rev-vdW-DF2//r2SCAN+rVV10 gives the reaction O-H* + O-Ni(iPr-amd)* → (O)2Ni* + HiPr-amd (later ligand exchange; following O-H* + Ni(iPr-amd)2 → O-Ni(iPr-amd)* + HiPr-amd; the grafted Ni is bonded to one O of the surface; iPr-amd = N,N'-diisopropylacetamidinato) on amorphous SiO$_2$ with 4.1 OH/nm² (surface cell area 1.45 nm²) (remark: r2SCAN+rVV10 missed its lab check on barriers; may be largely strain; one patch of a glass that a learned potential made) an activation energy barrier (E$_a$) of 0.51 eV, a ΔE‡_rev (adsorbed products) of 0.67 eV and an energetic span of the reaction path, desorption included (largest rise from any state to a later one) of 2.25 eV.
HSE06-D3(BJ)//r2SCAN+rVV10 with a ωB97M-V cluster correction predicts that the etch step (*N)2(*NH)SiF + HF(g) → (*N)(*NH)SiF2 + *NH (HF breaking the Si-N back bond (to *N)) on (0001) face of beta-Si$_3$N$_4$ bearing 6.0 fluorine atoms and 6.0 NH groups per square nanometer (1.50 nm² supercell) (remark: r2SCAN+rVV10 missed its lab check on barriers) has an activation barrier relative to the adsorbed reactants of 1.20 eV and a transition-state energy minus the sum of the isolated reactant energies of 1.04 eV.
HSE06-D3(BJ)//r2SCAN+rVV10 with a ωB97M-V cluster correction gives the reaction GeH3SiH3(g) + H* → SiH3* + GeH4(g) (exchange with a surface group; the molecule's Si atom gives one of its own H atoms to the leaving group, and takes the surface's) at a surface Ge atom next to Si on Si(001)-2×1 with H termination (2.36 nm² surface cell) (remark: not checked against measurements) an energy barrier relative to the adsorbed reactants of 2.14 eV, an energy of the activated complex with the isolated reactants taken as zero of 1.63 eV, a ΔE‡_rev (adsorbed products → TS) of 2.18 eV and an overall barrier for reaction and desorption, taken as the largest uphill energy difference from any earlier to any later state of 2.14 eV.
RPBE//r2SCAN+rVV10 predicts that the etch step (*Ge)3GeBr + HBr(g) → (*Ge)2GeBr2 + *GeH (HBr breaking the Ge-Ge back bond) on H-Ge(111) surface with each top Ge atom singly terminated (1.25 nm² supercell) (remark: r2SCAN+rVV10 missed its lab check on barriers) has an activation barrier relative to the adsorbed reactants of 2.21 eV, a transition-state energy minus the sum of the isolated reactant energies of 2.22 eV and a reverse barrier of 1.15 eV.
HSE06-D3(BJ)//r2SCAN+rVV10 predicts that the etch step (*NH)2(*O)Si(OH) + HF(g) + NH3(g) → (*NH)2(*O)SiF + H2O(g) + NH3(g) (HF replacing OH, with NH3 as the proton's relay) on amorphous Si$_2$N$_2$O surface bearing 1.7 NH$_2$ groups, 3.4 OH groups and 3.4 NH groups per square nanometer (at the silicon atom that originally has 1.62 and 1.66 Å Si-O bonds and 1.70 and 1.73 Å Si-N bonds, losing the 1.62 Å bond, 1.18 nm² per cell) (remark: r2SCAN+rVV10 missed its lab check on barriers; a higher saddle may lie on the way; a proton is already shared or passed in the adsorbed state; its edge-sharing tetrahedra may be unusually reactive; one patch of a glass that a learned potential made; one site of one small amorphous model; the saddle covers only a later part of the step; the surface is metastable, as it has a lower form) has an activation barrier relative to the adsorbed reactants of 1.51 eV and an overall reaction barrier, taken as the greatest climb from any state to a later one on the energy profile including desorption of 1.51 eV.
rev-vdW-DF2 on r2SCAN+rVV10 geometries predicts that the reaction Hf-O + NH3 → Hf-NH2 + H-O of one molecule with one Hf-O bond in amorphous Hf2Si2O5N2 (at the bond with the lowest transition state found) (remark: barely checked against measurements; a learned potential made the glass; probably about 0.2 eV too low, to judge by coupled cluster on molecules; the search is unsure in glasses with a metal; includes the molecule's move from another atom, where it may react more easily) has an E$_a$ (from the molecule's lowest state next to the bond) of 0.30 eV.
HSE06-D3(BJ)//r2SCAN+rVV10 gives the etch step (*Si)2(*SiCl)SiCl + CF3(g) → (*Si)(*SiCl)SiCl(CF3) + *Si• (CF3• breaking the Si-Si back bond) on Cl-terminated Si(100)-(2×1) (one Cl per dimer atom) (1.18 nm² supercell) (remark: this method missed its lab check on barriers; a higher saddle may lie on the way; a lower path may exist; semilocal DFT tends to lower or remove radicals' barriers) an activation barrier relative to the adsorbed reactants of 1.10 eV, a transition-state energy minus the sum of the isolated reactant energies of 1.00 eV, a reverse barrier of 0.88 eV and a largest energy rise from any state to a later one on the reaction profile (overall barrier) of 1.10 eV.
ωB97M-V//r2SCAN+rVV10 predicts that the reaction H2O(g) → OH* + H* (dissociative adsorption; OH goes to the Ga atom and H to the As atom) at two top atoms that face each other across a trough (bare Ga and bare As) on bare GaAs(110) (surface cell area 1.35 nm²) (remark: r2SCAN+rVV10 missed its lab check on barriers) has an activation barrier relative to the adsorbed state of 1.12 eV, a ΔE‡ measured from the infinitely separated reactants of 0.19 eV and a reverse barrier of 0.35 eV.